Computed values

With DFT-PBEsol, we obtain for Rh1 Zn7 (Fm-3m) a bulk modulus of 125 GPa.
With DFT-r2SCAN, we obtain for Al2B2PAs3 (Cm) a calculated direct gap Eg,dir of 0.748 eV.
With DFT-r2SCAN, we obtain for PbTaNbV2O11 (R3m) (-2% biaxial strain in the (0001) plane) a calculated VBM–CBM gap of 2.83 eV.
With DFT-r2SCAN, we obtain for Co7 Pd1 (P-6m2) a formation energy per atom of 0.03 eV/atom.
Calculations on Cd2 Hg1 Sn1 Te4 (P1) with r²SCANh yield a calculated direct gap Eg,dir of 1.498 eV.
Calculations on Co1 Si2 Ti1 Y2 (P-4m2) with DFT-r2SCAN (remark: doubtful) yield an electronic density of states near the Fermi level (within about 0.2 eV) of 0.856 states/eV per atom.
With DFT-r2SCAN, we obtain for Cu2HgSnS4 (I-4) a reflectivity at 589 nm of 27.09 %, an index of refraction n for 589 nm light of 2.852, a 589 nm extinction coefficient of 0.899, an index of refraction n for 193 nm light of 2.178 and a 193 nm extinction coefficient of 1.527.
With DFT-r2SCAN, we obtain for Co1 Ga2 Ir1 (P4/mmm) a formation energy per atom of -0.35 eV/atom.
Calculations on B6 Hf2 Mg1 (P6/mmm) with PET-MAD-S 1.6 (machine-learned potential) yield a bulk modulus of 169 GPa.
With DFT-PBEsol, we obtain for GdHgGa (P63/mmc) (+2% uniaxial strain along [1-100], other dimensions held) a mean nearest-neighbour distance of 2.857 Å, a shortest center-to-vertex distance in the Ga coordination polyhedron of 2.680 Å and a distance from gallium to the furthest atom in its first coordination sphere of 2.709 Å.
Calculations on Al5 Ni2 Pt1 (I4/mmm) with HISS yield a volume of 13.1 Å³ per atom.
With vdW-DF-cx, we obtain for Mg1 Te4 Zn3 (P3m1) a volume of 30.7 Å³ per atom.
With G0W0+BSE, we obtain for F6 Ga1 Tl1 (R-3) (+3% biaxial (0001) strain at constant perpendicular cell length) a binding energy Eb of the lowest-energy direct exciton of 1.065 eV, an EX (lowest bright state) of 5.891 eV and a n_BSE(589 nm) of 1.544.
With DFT-r2SCAN, we obtain for Ag1 Cu5 Ru2 (P3m1) (in the unit cell of Ru2NiCu5) a mean nearest-neighbour distance of 2.502 Å and a mean distance d_avg of the 12 nearest atoms from the Ag site of 2.664 Å.
With DFT-r2SCAN, we obtain for RbVBr6 (F-43m) (+4.5% uniaxial strain along [001], other dimensions held) an elastic strain energy of 2.031 meV/atom and an applied uniaxial stress (σ > 0 for tension) of 0.420 GPa.
With DFT-r2SCAN, we obtain for Al6 La1 Mn1 (P4/mmm) (spin-polarized, FM) a net magnetization of 0.37 μB per atom.
In experiments on O3 Sb2 (β, cubic, Fd-3m), the formation enthalpy is -721 kJ/mol. Calculations on O3 Sb2 (R-3c) with DFT-r2SCAN yield a formation energy per atom of -1.28 eV/atom.
Calculations on Mg2 S5 Se2 Sn5 (R3m) with DFT (LDA) yield a calculated VBM–CBM gap of 0.00 eV.
Calculations on Ni2CoGaO6 (R3) (+1% biaxial strain in the (0001) plane) with DFT-r2SCAN yield a strain perpendicular to the (0001) plane of -0.910 %.
Calculations on S2 Sc2 Se1 (Immm) with DFT-HSE06 yield a volume of 22.8 Å³ per atom.
Calculations on Cd3 S1 Se5 Zn3 (P3m1) with PET-OMat-S (machine-learned potential) (remark: without LO-TO splitting) yield a highest-frequency Γ mode without LO–TO splitting of 297 cm^-1.
Calculations on Nb3 Se10 V1 (Pm) with DFT (LDA) yield an electronic density of states near the Fermi level (within about 0.4 eV) of 0.267 states/eV per atom.
Calculations on Al1 Co1 N1 O1 (Pmc21) with DFT-r2SCAN (remark: not the ground state) yield a maximum spin magnetic moment on a single atom of 2.587 Bohr magnetons.
Calculations on Ga1 Pd1 Rh1 Ti1 (F-43m) (in the unit cell of MnRhPdGa) with OFR2 yield a calculated VBM–CBM gap of 0.00 eV.